Computed values

YMg2Pd3 in P4/mmm by r2SCAN -> formation energy -0.74 eV per atom
BaYCuSeS2 in Cmcm by r2SCAN -> formation energy -1.92 eV per atom
Mg4RhPtIn2 in P-6m2 by r2SCAN -> formation energy -0.51 eV per atom
CsK2(O2)3 in P6/mmm by r2SCAN -> formation energy -0.90 eV per atom
LaScAg in P4/nmm by r2SCAN -> formation energy -0.18 eV per atom
C16H18NO3P in P-1 by r2SCAN+rVV10 -> formation energy -0.27 eV per atom
La2Ir3Si5 in Ibam by r2SCAN -> formation energy -1.02 eV per atom
Hf3Ni2Si3 in Cmcm by r2SCAN -> formation energy -0.90 eV per atom
LiH2SeI in Pmma by r2SCAN+rVV10 -> formation energy -0.53 eV per atom
KMgH2F in P4/mmm by r2SCAN -> formation energy -1.41 eV per atom
FeNiAu in Imm2 by r2SCAN -> formation energy 0.01 eV per atom
NaNiScF6 in P-31c by r2SCAN+U -> formation energy -3.32 eV per atom